Calculated properties

compound, symmetry, functional, remark, highest optical phonon frequency at Γ [cm^-1]
rhombohedral Cd2Ni3Si, No. 166, HSE06 hybrid DFT, without LO-TO splitting, 366